DFT results

Compound  Space group  System  Functional  Remark  net spin moment [μB per atom]
caesium manganese fluoride (CsMnF3)  Pm-3m, No. 221  keeping the CsTiF3 lattice  PBEsol  -  1.0
Ba2FeNbO6  P4/mmm  -3% biaxial strain in the (110) plane  LDA  not the ground state  0.3
Bi2FeAlO6  R3, No. 146  -0.5% axial strain in the [0001] direction  PBEsol  not the ground state  0.5
Fe2PBi  P-6m2  -  PBEsol  -  0.5